First-principles data

We ran PET-OMat-S (machine-learned potential) on FeMnNiPd in Pmmm, orthorhombic and found that its bulk elastic modulus is 91 GPa.

When IrPd3Y2 in R-3m, rhombohedral (under an applied pressure of 12 GPa) is calculated with DFT-r2SCAN, the lattice parameter along the a axis is 5.214 Å, the lattice parameter c is 13.12 Å, the theoretical density is 11.12 g/cm3, the average nearest-neighbor distance is 2.765 Å, the minimum distance from Ir to its nearest neighbors is 2.655 Å and the longest center-to-vertex distance in the Ir coordination polyhedron is 2.655 Å.

We ran optB88-vdW on Au3Ga in R3 (remark: doubtful: it includes the strain energy of another functional's geometry) and found that its E − E(Immm) is 25.03 meV/atom.

We ran DFT-HSE06 on AuCdF5 in P-1, triclinic (biaxially strained by -2.25% in the (001) plane, cell otherwise fixed) and found that its electron effective mass m* is 2.30 mₑ.

When SrGeH6 in R-3m is calculated with SOGGA (remark: doubtful: the gap is so narrow that the bands may be inverted), the hole eff. mass (directional harmonic avg.) is 0.479 mₑ.

When Pb4SSe2Te in Cccm is calculated with mTASK (remark: doubtful), the electron effective mass m* is 0.20 mₑ.

We ran DFT (LDA) on AlBrS in C2/m, monoclinic and found that its calculated lowest direct band-gap energy E_dir is 3.032 eV.

We ran DFT-r2SCAN on N4Nb2TaV in Pmm2, orthorhombic (biaxially strained by +3% in the (001) plane, cell otherwise fixed) and found that its average nearest-neighbor distance is 2.204 Å, its minimum distance from V to its nearest neighbors is 2.197 Å and its longest center-to-vertex distance in the V coordination polyhedron is 2.215 Å.